At the DFT (PBE) level, Si6CSn3Ge2 (#8) shows a mean distance from Sn to its nearest neighbour of 2.583 Å and a mean distance from Ge to its nearest neighbour of 2.515 Å.
According to DFT (r2SCAN), SnGeSiC (#31) has a mean distance from Sn to its nearest neighbour of 2.385 Å.
At the DFT (PBE) level, Sn2Si3CGe4 (#8) shows a mean distance from Sn to its nearest neighbour of 2.436 Å.
At the DFT (PBE) level, Si6CSn5 (Cm) shows a mean distance from Sn to its nearest neighbour of 2.651 Å.